Simulation summary

We ran PET-OMAD-S (machine-learned potential) on Ti2S3 (R-3) (+1.5% uniaxial strain along [11-20]) and found that its average volume per atom is 17.1 Å³ per atom.

When thulium oxide selenide (P-3m1) is calculated with SCAN+rVV10, the density of states within about 0.2 eV of the Fermi energy is 0.619 states/eV per atom, the spin polarisation of the electronic states near the Fermi level is -92.84 % and the highest spin magnetic moment among all atomic sites is 1.942 μ_B.

When URuGa5 (P4/mmm) is calculated with GAM (remark: not the ground state; doubtful), the E_form is -0.55 eV per atom.

We ran r2SCAN+rVV10 on Nb2Sn3SSe9 (P3m1) (+1.5% biaxial strain in the (0001) plane) and found that its density of states within about 0.4 eV of the Fermi energy is 0.304 states/eV per atom, its strain energy is 4.836 meV per atom and its average in-plane normal stress (+ tensile, − compressive) is 2.106 GPa.